Calculated properties

Q: What does PBE0-D3(BJ)//ωB97X-D3(BJ) give for vapor-phase Mo(O2CH) splitting into one molybdenum atom and O2CH (remark: not checked against measurements)?
A: The dissociation energy at 0 K is 3.51 eV.